First-principles data

- clean Ru(0001) surface, N atom (bonded to O and Co, and to 2 Ru of the surface) of intact adsorbed Co(CO)3(NO), coverage 0.99 × 10¹⁴ cm⁻²: r²SCAN+rVV10 (remark: partly dissociated, with a bond stretched by over 18%) r(N-O) 1.32 Å, r(N-Co) 1.96 Å, N–Ru bond length to the surface 2.03 Å, z − z(top heavy atom of the adsorbate-free surface) 1.5 Å